Simulation summary

Cs7Fe4Te8 [Cc] by r2SCAN+rVV10 → effective hole mass parallel to b 4.6 m_e, effective mass of holes in a direction inclined at 8° to [10−1] 28 m_e
Cs2RhCl4F2 [C2/m] by r2SCAN+rVV10 → effective hole mass parallel to b 4.3 m_e, c-axis hole effective mass 8.6 m_e, effective hole mass mh along the reciprocal axis a* 44 m_e
Ca2IrH5 [I4mm] by r²SCAN → hole effective mass mh* in the (001) plane 1.4 m_e, c-axis hole effective mass 1.2 m_e
CdGa2SnAs4 [I-42m] by r2SCAN+rVV10 → hole effective mass mh* in the (001) plane 0.31 m_e, c-axis hole effective mass 0.38 m_e
NaAgZrCl6 [P-31c] by r2SCAN+rVV10 → hole effective mass mh* in the (001) plane 15 m_e, c-axis hole effective mass 18 m_e
YAg2BiSe4 [P2/m] by r²SCAN → effective mass of holes in a direction inclined at 14° to [10−1] 0.11 m_e, effective mass of holes in a direction inclined at 16° to [101] 0.58 m_e, effective hole mass parallel to b 0.73 m_e
Ni3(P2O7)2 [P1] by r2SCAN+U → effective mass of holes at 21° to the ac-plane normal 27 m_e, mh at 10° to the (100) plane normal 36 m_e
NASICON-type TlTi2(PO4)3 by r²SCAN → hole effective mass mh* in the (001) plane 2.5 m_e, c-axis hole effective mass 2.2 m_e
ordered Cs0.5K1.5TlBr3 [C2/m] by r2SCAN+rVV10 → effective mass of holes in a direction inclined at 22° to [10−1] 1.3 m_e, effective mass of holes in a direction inclined at 19° to [101] 3.4 m_e, effective hole mass parallel to b 3.8 m_e
anti-Ruddlesden–Popper Ca4As2O [I4/mmm] by r²SCAN → hole effective mass mh* in the (001) plane 0.88 m_e, c-axis hole effective mass 0.59 m_e
Cs5AuBr4 [I4/mmm] by r2SCAN+rVV10 → hole effective mass mh* in the (001) plane 0.67 m_e
C10H2I2O2S2 [P21/c] by r2SCAN+rVV10 → effective hole mass along a direction 25° from the a axis 0.83 m_e, effective mass of holes in a direction inclined at 24° to [101] 1.8 m_e, effective hole mass parallel to b 15 m_e
defect chalcopyrite CdGa2Se4 [I-4] by r2SCAN+rVV10 → hole effective mass mh* in the (001) plane 0.98 m_e, c-axis hole effective mass 0.88 m_e
C13H15N3O8 [P-1] by r2SCAN+rVV10 → effective hole mass along a direction 6° from the a axis 4.6 m_e, effective mass of holes at 16° to the ac-plane normal 7.9 m_e, effective mass of holes at 16° to the ab-plane normal 38 m_e
BaYGe4N7 [P63mc] by r²SCAN → hole effective mass mh* in the (001) plane 5.4 m_e, c-axis hole effective mass 1.0 m_e
Ra3ZnGe2O8 [P-3m1] by r²SCAN → hole effective mass mh* in the (001) plane 7.1 m_e, c-axis hole effective mass 2.2 m_e
BiNiNpO6 [P-31c] by r2SCAN+U → hole effective mass mh* in the (001) plane 2.8 m_e, c-axis hole effective mass 0.98 m_e
CdIn2TiO6 [R3] by r²SCAN → hole effective mass mh* in the (001) plane 1.5 m_e, c-axis hole effective mass 2.6 m_e
K2VCl6 [Immm] by r2SCAN+U+rVV10 → c-axis hole effective mass 2.3 m_e, mh* along a 3.8 m_e, effective hole mass parallel to b 4.3 m_e
Sr3InAs3 [Pnma] by r2SCAN+rVV10 → effective hole mass parallel to b 0.26 m_e, c-axis hole effective mass 0.89 m_e, mh* along a 1.2 m_e
KZnSb [P63/mmc] by r2SCAN+rVV10 → hole effective mass mh* in the (001) plane 0.23 m_e, c-axis hole effective mass 3.7 m_e
ThTi2O6 [C2/c] by r²SCAN → effective mass of holes at 4° to the ab-plane normal 2.5 m_e, effective hole mass along a direction 4° from the a axis 4.9 m_e, effective hole mass parallel to b 6.1 m_e
Ga3AsSe3 [Cm] by r2SCAN+rVV10 → effective hole mass parallel to b 0.30 m_e, effective hole mass mh parallel to [10−1] 3.3 m_e, effective mass of holes at 24° to the ab-plane normal 4.5 m_e
C18H34N4O6 [P-1] by r2SCAN+rVV10 → mh at 30° to the (100) plane normal 15 m_e, hole effective mass at 19° from the b axis 49 m_e